{"formula": "CsKRb2Mg4Bi4", "sg": "I4mm", "case": "at the lattice parameters of CsKRb2Mg4Sb4", "xc": "RS-DDH", "calculated direct band gap [eV]": 1.200}
{"formula": "Ba2AlNbO6", "sg": "Fm-3m", "case": "+2.4% [111] uniaxial strain, lateral dimensions fixed", "xc": "HSE", "calculated direct band gap [eV]": 4.391}